Task: estimate the DFT-r2SCAN result for the (110) Pd4LaSb surface (Cmmm) (top layer a half-occupied layer of Pd, then PdSb).
Answer: work function 4.69 eV

Task: estimate the DFT-r2SCAN result for the (001) surface of Cu3AsSe3S (Cm) (ending in 2 Se over 2 Cu).
Answer: work function 5.55 eV

Q: What does DFT-r2SCAN give for the (110) Al10Fe2Ce surface (Cmcm) (top layer 2 Al, then Al)?
A: The work function is 4.37 eV.

Task: estimate the DFT-r2SCAN result for the (001) surface of La4AlSi3 (Pmm2) (ending in La over Si, Si, La and La).
Answer: work function 2.20 eV

Q: What does DFT-r2SCAN give for the (100) RuNdAsO surface (P4/nmm) (top layer RuNdAsO, then RuNdAsO)?
A: The work function is 3.81 eV.

Q: What does DFT-r2SCAN give for the (010) m = 8 monophosphate tungsten bronze W4O14P surface (top layer W2O4 (out of W3O9), then W3O9 and W2O10P2)?
A: The work function is 6.09 eV.

Task: estimate the DFT-r2SCAN result for the (110) surface of CuZnCr4Se8 (F-43m) (ending in CuZnCr2Se4 over 2 Se).
Answer: work function 5.42 eV

Task: estimate the DFT-r2SCAN result for the (001) surface of Y3Co2Ge4 (C2/m) (ending in half a plane of Ge over Y).
Answer: work function 3.60 eV

Q: What does DFT-r2SCAN give for the (101) La5Si3 surface (I4/mcm) (top layer a half-occupied layer of La, then La and Si)?
A: The work function is 2.52 eV.

Task: estimate the DFT-r2SCAN result for the (111) TcV surface (Pm-3m) (top layer V, then Tc).
Answer: work function 3.93 eV

Q: What does DFT-r2SCAN give for the (110) L12 CuNi3 surface (top layer NiCu, then 2 Ni)?
A: The work function is 4.56 eV.

Q: What does DFT-r2SCAN give for the (111) antiperovskite RhMn3N surface (top layer N, then Mn3Rh)?
A: The work function is 5.22 eV.

Q: What does DFT-r2SCAN give for the (10-10) Pt2B surface (P63/mmc) (top layer Pt2B, then Pt2B)?
A: The work function is 5.43 eV.

Q: What does DFT-r2SCAN give for the (101) Cu2SrGe2 surface (I4/mmm) (top layer Cu, then Ge)?
A: The work function is 4.86 eV.

Task: estimate the DFT-r2SCAN result for the (100) surface of Ba2Ir2InSn3 (Cm) (ending in Ba over InSn).
Answer: work function 2.06 eV

Task: estimate the DFT-r2SCAN result for the (01-12) Os2Ba6ON6 surface (R-3) (top layer a half-occupied layer of O, then 2 Ba).
Answer: work function 2.23 eV

Task: estimate the DFT-r2SCAN result for the (103) Ga5Mn2Sc surface (I4/mmm) (top layer a half-occupied layer of Ga, then a half-occupied layer of Sc, a half-occupied layer of Ga and Mn).
Answer: work function 4.20 eV

Task: estimate the DFT-r2SCAN result for the (103) Rh2NpGe2 surface (I4/mmm) (top layer Rh, then Ge).
Answer: work function 4.15 eV

Task: estimate the DFT-r2SCAN result for the (10-1) Ge5Se6 surface (C2/m) (top layer Ge5Se6, then Ge5Se6).
Answer: work function 5.01 eV

Task: estimate the DFT-r2SCAN result for the (0001) D019 GaTi3 surface (top layer GaTi3, then GaTi3).
Answer: work function 4.24 eV

Q: What does DFT-r2SCAN give for the (0001) Zn2FeZr6 surface (P-62m) (top layer Zr3Fe, then Zr3Zn2)?
A: The work function is 3.23 eV.

Task: estimate the DFT-r2SCAN result for the (103) RuZrBa3O7 surface (I4mm) (top layer a half-occupied layer of O, then ZrO).
Answer: work function 3.03 eV

Q: What does DFT-r2SCAN give for the (110) In2Sc6O surface (Fm-3m) (top layer 4 Sc, then Sc2In2O)?
A: The work function is 3.06 eV.

Task: estimate the DFT-r2SCAN result for the (001) PtIrNiTi surface (Pmmm) (top layer NiPt, then TiIr).
Answer: work function 4.61 eV

Q: What does DFT-r2SCAN give for the (10-11) Zn5Ca surface (P6/mmm) (top layer a half-occupied layer of Zn, then Zn and CaZn2)?
A: The work function is 4.13 eV.

Task: estimate the DFT-r2SCAN result for the (001) V6CuO15 surface (P-1) (top layer a half-occupied layer of O, then 2 V, O, O, O, O, O, O, O, O, 2 V, Cu, 2 O, 2 O, 2 O, 2 V and V2O2).
Answer: work function 7.10 eV

Q: What does DFT-r2SCAN give for the (100) Au3YSi2 surface (C2/m) (top layer Si, then Au)?
A: The work function is 4.23 eV.

Task: estimate the DFT-r2SCAN result for the (101) PtNi3Y4 surface (Pm) (top layer a half-occupied layer of Y, then Y, Y, Ni and Pt).
Answer: work function 2.82 eV

Task: estimate the DFT-r2SCAN result for the (011) Zn4Ca2Sr surface (Immm) (top layer Sr, then Zn).
Answer: work function 2.64 eV

Q: What does DFT-r2SCAN give for the (100) In4Sr4Ba5 surface (I4/m) (top layer BaSrIn, then Ba)?
A: The work function is 2.52 eV.

Q: What does DFT-r2SCAN give for the (100) Al18Ta2Mg3 surface (Fd-3m) (top layer 2 Al, then 4 Al)?
A: The work function is 4.25 eV.

Q: What does DFT-r2SCAN give for the (100) cubic perovskite NbSrO3 surface (top layer SrO, then NbO2)?
A: The work function is 1.66 eV.